DFT results

crystal	space group	theory	remark	energy of mixing from Ba3SrTa2O9 and Ba3SrNb2O9 in the P-3m1 structure [meV/atom]
Ba3SrTaNbO9	P3m1, trigonal	SevenNet-l3i5 (machine-learned potential)	doubtful: the cell and its end members may not have kept one structure	-0.416